- Zr6Ga2B (space group P-62m): r2SCAN meta-GGA reflectance (450 nm) 46 %, reflectance (550 nm) 50 %, reflectance (633 nm) 57 %, reflectance (650 nm) 58 %
- CeSi3N5 (space group P212121): r2SCAN meta-GGA magnetisation 0.11 T
- PrEr3S6 (space group P2_1/m): r2SCAN meta-GGA (remark: 4f levels left out) gap slope with pressure -36.4 meV/GPa, computed gap slope with log volume 2.88 eV, computed least direct gap slope with log volume 2.88 eV, hydrostatic bulk modulus 79.2 GPa
- WRh4Ir2 (space group C2/m): r2SCAN meta-GGA colour CIELAB (L*) 88, colour CIELAB (a*) 1, colour CIELAB (b*) 1, colour CIELAB (C*) 2
- Cu3BSe4 (space group I-42m): r2SCAN meta-GGA resistivity times mean free path along worst axis 20.8 ×10⁻¹⁶ Ω m²
- TlZnInCl6 (space group P312): r2SCAN+rVV10 field gradient Vzz (Tl) -5.84 ×10²¹ V/m², field gradient's asymmetry (Tl) 0.00, field gradient Vzz (Zn) -0.043 ×10²¹ V/m², field gradient's asymmetry (Zn) 0.00, quadrupole coupling size (Zn) 0.127 MHz, highest NQR line (Zn) 0.038 MHz
- BiAlO3 (space group Pnma): r2SCAN meta-GGA nearest neighbours (Al–O) 1.92 Å, nearest neighbours (Bi–O) 2.38 Å
- CaCuO2 (space group P4/mmm): HSE06 hybrid DFT computed least direct gap 3.08 eV
- RbLi2(BH4)3 (space group P6_222): r2SCAN meta-GGA mean Bader basin volume (Rb) 27.6 Å³, mean Bader basin volume (Li) 3.6 Å³, mean Bader basin volume (B) 3.9 Å³, mean Bader basin volume (H) 11.0 Å³
- Sc4Ru2PdSn (space group R-3m): r2SCAN meta-GGA resistivity times mean free path along worst axis 16.8 ×10⁻¹⁶ Ω m²
- HgGaSCl (space group P3m1): r2SCAN+rVV10 distance to the next valence band 2.77 eV
- Sr2LaSbO6 (space group R-3), 121Sb Mössbauer spectrum: r2SCAN meta-GGA isomer shift against InSb (Sb) 8.10 mm/s, quadrupole coupling (Sb) 0.28 mm/s, field gradient Vzz (Sb) -0.63 ×10²¹ V/m², field gradient's asymmetry (Sb) 0.00
- K3FeO4 (space group Pnma): r2SCAN+U energy above hull 3 meV/atom, density 2.93 g/cm³
- Ba2Pt4ZnGe3 (space group P-4m2): r2SCAN meta-GGA states at Fermi level with spin-orbit coupling 0.52 per eV per atom
- MoRh6Ga (space group P4/mmm): r2SCAN meta-GGA elastic constant (C11) 473 GPa, elastic constant (C12) 117 GPa, elastic constant (C13) 198 GPa, elastic constant (C33) 416 GPa, elastic constant (C44) 186 GPa, elastic constant (C66) 75.3 GPa
- Rb3Dy2TmTe6 (space group C2/m): HSE06 hybrid DFT (remark: 4f levels left out) computed least direct gap 2.65 eV
- Y3AuO (space group Cmcm): r2SCAN meta-GGA (remark: metallic, and in good metals electrons carry most of the heat) bulk over shear modulus 2.10, longitudinal sound speed 4.44 km/s, transverse sound speed 2.40 km/s, mean sound speed 2.68 km/s, Debye temperature 288 K, minimum lattice thermal conductivity 0.67 W/(m K)
- LiMg3Ag (space group Cmcm): r2SCAN meta-GGA volume 19 Å³ per atom
- HfNbCr4 (space group F-43m): r2SCAN meta-GGA volume 14 Å³ per atom
- CaSbSe2F (space group P4/nmm): r2SCAN+rVV10 interband ε2 (3 eV) 4.0, interband ε2 (5 eV) 3.3
- CaAlSn (space group P63/mmc): r2SCAN meta-GGA width of hyperbolic range 0.00 eV, mean interband ε2 from 800 to 2500 nm 5.8
- Sr3(PO4)2 (space group Cmce): r2SCAN meta-GGA mean Bader charge (Sr) 1.68 e, mean Bader charge (P) 3.85 e, mean Bader charge (O) -1.59 e
- NaRhSi2O6 (space group C2/c): HSE06 hybrid DFT computed band gap 3.8 eV
- K3Al2Bi3 (space group Cmcm): r2SCAN+rVV10 shifted to the HSE06 gap computed onset above band gap 0.07 eV, onset of direct absorption at 10 per μm 1.81 eV, direct absorption at 589 nm 22 per μm, efficiency of an ideal solar cell 0.5 μm thick by direct absorption 23.8 %